Within hybrid DFT (HSE06), an In vacancy near the interface of Al2O3 on In-terminated InP(001) (d = 0.2 Å from interface 1 on the InP side, upper InP (001) face with cation termination contacting Al2O3, 3×O + 2×P coordination) (remark: one site in one model; one charge is only metastable; the defect moves or rebonds away from this site; includes a wider rearrangement of the stack; this method missed its lab check; includes rebonding) is found to have a Franck–Condon (vertical) charge transition level, 0 → +1, above the InP valence band edge of 0.02 eV, a Franck-Condon relaxation energy in charge state +1 after the vertical transition from 0 of 3.23 eV and a mass-weighted displacement ΔQ between charge states +1 and 0 of 30.8 amu^½ Å.